Calculations on Ir3In2Sn2 (C2/m) with r2SCAN yield a colour CIELAB (L*) of 75, a colour CIELAB (a*) of 2, a colour CIELAB (b*) of 5 and a colour CIELAB (C*) of 5.

With r2SCAN+rVV10, we obtain for La7C3I10 (P-1) a net magnetic moment of 0.0 μB/atom.

With r2SCAN, we obtain for LiPrPtSn (F-43m) an electrons per atom (filled shells, Sn 5p) of 3.1 and a band centre from the valence band top (filled shells, Sn 5p) of -2.31 eV.

With r2SCAN, we obtain for La4RhSn (P21/m) a volume of 32 Å³/atom.